Calculated properties

HgTl, slab model of the (110) surface, approximately 11 Å thick, with Li on the outermost Hg sites by DFT (r2SCAN) -> work function 3.41 eV
Au2SbF8 [#12], 2D form, thickness of 2 layers by HSE06+D3(BJ) (remark: doubtful: the k-mesh, or the interpolation on it, may be too coarse) -> work function 8.18 eV
(010) TaNb3C2 surface [#31], 10.9 Å thick film by hybrid DFT (HSE06) -> work function 3.10 eV
Zn3In, slab model of the (001) surface, ca. 8 Å thick by rMS-RPBEl -> work function 4.22 eV
TaRh2Al, slab model of the (110) surface, approximately 10 Å thick, with In on the outermost Al sites by HISS -> work function 4.60 eV
(101) MgZr2As2 surface [#127], 12.8 Å thick film by DFT (r2SCAN) -> work function 3.71 eV
Zr6Ga2Al, slab model of the (10-10) surface, ~13 Å thick, indexed on the ordered crystal's axes by DFT-LDA -> work function 3.96 eV
MgAuSb [F-43m], (110) surface, 9.1 Å film by DFT (PBEsol) -> work function 4.06 eV